First-principles data

## HfS2I2 (P-1), on the lattice of HfSe2I2
r2SCAN+D3(BJ) results
calculated lowest direct band-gap energy E_dir: 1.794 eV

## Cs2SnPbSe6 (P1), +2% biaxial strain in the (001) plane
HSE06 results
remark: doubtful: it relaxed to a cell whose proportions differ from the given one's by over 8%
calculated lowest direct band-gap energy E_dir: 1.526 eV
hole eff. mass (directional harmonic avg.): 2.031 m_e
E_strain: 1.934 meV/atom
average of the two in-plane principal stresses (tension taken as positive): 0.409 GPa

## Al1 Au2 B1 Se4 (I4̄, No. 82)
r2SCAN0 results
calculated lowest direct band-gap energy E_dir: 2.269 eV

## Ge6Se5Te (C2/m)
r²SCAN results
calculated lowest direct band-gap energy E_dir: 0.187 eV